Task: estimate the WC result for the orthorhombic Pd2Ni (110) surface (No. 71) (d_slab = 10.8 Å).
Answer: work function 5.16 eV

Q: What does PBEsol give for the tetragonal NiIn3 (100) surface (No. 136) (d_slab = 10.1 Å)?
A: The work function is 4.14 eV.

Q: What does r2SCAN give for the (11-20) surface of Mg4Pt2PdAg (R-3m) (9.0 Å film)?
A: The work function is 4.07 eV.

Q: What does r2SCAN+SOC give for the tetragonal Pt5Au4 (100) surface (No. 139) (d_slab = 8.5 Å)?
A: The work function is 5.18 eV.

Task: estimate the r2SCAN result for a sheet of CoSe2 (P-3m1) (3 layers).
Answer: work function 5.75 eV

Q: What does MVS give for the (110) surface of CrPd4 (I4/m) (12.9 Å film) (remark: not the ground state)?
A: The work function is 4.59 eV.

Task: estimate the PBEsol result for the tetragonal NiAgCu2 (100) surface (No. 139) (d_slab = 3.7 Å) (remark: doubtful).
Answer: work function 4.67 eV

Q: What does PBEsol give for I substituting for S (site 2 of 3) in a sheet of MoVS3Se (16.7% I) (remark: doubtful)?
A: The work function is 5.81 eV.

Q: What does HSE06 give for the (100) surface of ScRhCuSi2 (I-4m2) (7.7 Å film)?
A: The work function is 4.19 eV.

Task: estimate the PBEsol result for the tetragonal YScRhPt (110) surface (No. 99) (d_slab = 11.7 Å).
Answer: work function 3.70 eV

Q: What does HSE06 give for the (100) surface of NbW4Mo (Cmm2) (9.5 Å film)?
A: The work function is 3.97 eV.

Q: What does r2SCAN give for the rhombohedral SrMg2Rh (11-20) surface (No. 160) (d_slab = 11.5 Å)?
A: The work function is 3.12 eV.

Q: What does BLYP give for the cubic MgPd2Ga (110) surface (No. 225) (d_slab = 4.4 Å) (remark: doubtful)?
A: The work function is 3.46 eV.

Q: What does PBEsol give for the monoclinic InGa3AsSb3 (010) surface (No. 8) (d_slab = 8.3 Å)?
A: The work function is 4.40 eV.

Q: What does r2SCAN give for a film, in (010) orientation, of Ba3SnCl2 (thickness ≈ 10 Å, indices referred to the ordered cell)?
A: The work function is 2.20 eV.

Q: What does r2SCAN give for the (001) surface of UPt (Cmcm) (4.0 Å film) (remark: doubtful)?
A: The work function is 3.71 eV.